## Im-3m W(110) on P-3m1 SnS2(0001)
r2SCAN+rVV10 results
shortest distance across: 2.26 Å
interface dipole: -0.88 eV